formula & functional & remark & result \\
\hline
film of CoAl on 3C-SiC (110) & r2SCAN & - & interface energy E$_{int}$ 2.96 J m-2 \\
crystalline Mo3Pb on amorphous Al2O3 with 2 O/nm² between them & r2SCAN & a learned potential made the glass; this method failed its lab check & effective work function 4.072 eV \\
film of AgZn on Ge (110) & r2SCAN & - & interface energy E$_{int}$ 0.79 J m-2 \\
film of TiSi on Si (100), with segregated As & r2SCAN & - & interface energy E$_{int}$ 1.45 J m-2 \\
film of RhGa on GaAs (100) & r2SCAN & - & interface energy E$_{int}$ 0.95 J m-2 \\
monoclinic Nb$_{2}$Se$_{3}$ (10$\bar{1}$) on orthorhombic Bi$_{2}$S$_{3}$ (100) & r2SCAN+rVV10 with HSE06 band edges & this method failed a lab check: a barrier's change between two metals on one substrate & hole barrier height 1.50 eV \\
cubic CdTe (110)/tetragonal CdZnTe$_{2}$ (100) [zincblende (110)] heterojunction & HSE06 & not checked against measurements & VBO (CdTe − CdZnTe$_{2}$) -0.08 eV; CBO (CdTe − CdZnTe$_{2}$) -0.31 eV \\
Ni(111) on La2SiO5(100) (X1 oxyorthosilicate structure) & r2SCAN+rVV10 with HSE06 band edges & - & electron barrier height 2.74 eV \\